Crystal	Case	Method	Remark	Result
low-density a-InGaZnO4 (ρ = 5.24 g/cm³)	O atom (bonded to 1 In and 2 Ga at 1.86 to 2.17 Å), defect-free, quenched sample 3	r2SCAN with semicore states	such values missed their lab check; a learned potential made the glass	¹⁷O C_Q 2.94 MHz
amorphous In-Ga-Zn oxide (In:Ga:Zn = 3:1:2)	O atom (bonded to 3 In at 2.05 to 2.19 Å), defect-free, quenched sample 1	r2SCAN with semicore states	such values missed their lab check; a learned potential made the glass	¹⁷O C_Q 6.11 MHz
amorphous In-Ga-Zn oxide (In:Ga:Zn = 2:1:1)	O atom (bonded to 1 Ga and 2 Zn; 2.59 Å from the defect) at an O vacancy (charge 0; the missing O was bonded to 1 In, 1 Ga and 2 Zn; nearest metals In at 1.5 Å, Ga at 1.8 Å, Zn at 1.8 Å, Zn at 2.8 Å and Ga at 3.7 Å)	DFT (r2SCAN)	such values missed their lab check; a learned potential made the glass	¹⁷O C_Q 4.61 MHz; quadrupolar asymmetry parameter ηQ 0.07